crystal; system; method; remark; result
near-interfacial O_i defect in the SiO2-on-4H-SiC(11-20) structure; 1.7 Å into the 4H-SiC from interface 2, bonded to 3 Si at charge +2, bonded to 1 C + 1 Si at charge -2; r2SCAN; "one site in one model; a metastable level in HSE06; includes a wider rearrangement of the stack; the same calculation in HSE06 missed its lab check"; "thermodynamic transition level ε(0/-1) relative to the 4H-SiC valence band maximum 2.52 eV; thermodynamic transition level ε(-1/-2) relative to the 4H-SiC valence band maximum 2.55 eV"
near-interfacial C_i defect in the Al2O3-on-4H-SiC(0001) structure; 1.7 Å into the 4H-SiC from interface 2, the C face, (000-1), of 4H-SiC against Al2O3, bonded to 2 C at charge +2, bonded to 2 C + 1 Si at charge -2; HISS; "one site in one model; includes a wider rearrangement of the stack; the defect moves or rebonds away from this site; not converged with the cell's size; the same calculation in HSE06 missed its lab check"; "thermodynamic transition level ε(+2/0) relative to the 4H-SiC valence band maximum 1.33 eV; thermodynamic transition level ε(0/-1) relative to the 4H-SiC valence band maximum 1.88 eV; thermodynamic transition level ε(-1/-2) relative to the 4H-SiC valence band maximum 3.16 eV"